Computed values

1. MnMoO4 in I41/a, #88: DFT-r2SCAN largest atomic moment 4.30 μB, magnetisation 0.00 T, lead of parallel spins over the best other order -10 meV per magnetic atom